Calculated properties

Formula  Symmetry  System  lab value  Theory  Remark  E_form [eV/atom]
PbSnGePAs  P1, No. 1  -  -  r²SCAN+rVV10  -  0.03
In₆Rh₂Pt  P3̄m1, No. 164  -  -  SCAN  doubtful: it includes the strain energy of another functional's geometry  -0.32
LiYbAg₂P₂  P3̄m1, No. 164  -  -  PBEsol  -  -0.62
Nb₄Sn₃  I4/mmm, No. 139  -  -  PET-OMat-S (machine-learned potential)  -  -0.12
Cs2HAuI6  I4/mmm  -  -  PBEsol  -  -0.87
TiAgGe2  P4/nmm  -  -  PET-MAD-S 1.6 (machine-learned potential)  -  -0.20
La₄Al₂O  I4/mmm, No. 139  -  -  r²SCAN+D3(BJ)-ATM  -  -1.05
ZrVSnSe₆  P3m1, No. 156  -  -  r²SCAN+rVV10  -  -0.90
Zn₃SiGe₂C₃S₃  P31m, No. 157  P31m ordered phase, 33% dissimilar pairs  -  LDA  doubtful: it includes the strain energy of another functional's geometry  -0.08
C₂GeSi  R3m, No. 160  -  -  PET-MAD-S 1.6 (machine-learned potential)  -  0.40
Pd₄AsN₇  R3, No. 146  -  -  vdW-DF3-opt2  doubtful: it includes the strain energy of another functional's geometry  0.39
Fe₄Ni₅Pt  Amm2, No. 38  -  -  HSE06  doubtful: it includes the strain energy of another functional's geometry  -0.20
PtO  P6₃mc, No. 186  -  PtO (P42/mmc): formation enthalpy = -71.6 kJ/mol (298 K)  MACE-MPA-0 (machine-learned potential)  -  0.05
In₄Al₂Sb₃As₃  P3m1, No. 156  -  -  r2SCAN  -  -0.31
Sr₄Au₃Sb  I4/mmm, No. 139  -  -  BEEF-vdW  -  -0.86
W₅Mo₄Fe  P4/mmm, No. 123  -  -  SevenNet-l3i5 (machine-learned potential)  -  -0.02
orthorhombic ZnSiN₂  -  -  -  r2SCAN  -  -1.01
Y₈AsP₃Sb₄  I4/mmm, No. 139  -  -  PBEsol  -  -1.33
MgPdPtGe₂  I4̄m2, No. 119  -  -  MACE-MPA-0 (machine-learned potential)  -  -0.40
NbMo₂Pt₂Al₆  Cm, No. 8  -  -  PBEsol  -  -0.35
Ta₁₂NiRh₃  Fm3̄, No. 202  -  -  PET-OMat-S (machine-learned potential)  -  -0.26
Na₂HF  P4/mmm, No. 123  -  -  PBEsol  -  -1.46
FeIr₃Pd₃  Cm, No. 8  -  -  HSE06  not the ground state; doubtful: it includes the strain energy of another functional's geometry  0.00
NbRh2Al  Fm-3m  -  -  r2SCAN  -  -0.70